{"compound": "Nb5SiC6", "space_group": "P31m", "method": "MACE-MPA-0 (machine-learned potential)", "remark": "doubtful: the cell and its end members may not have kept one structure", "energy of mixing ΔE_mix (reference states: SiC and NbC, both in space group P63mc) [meV/atom]": 179.2}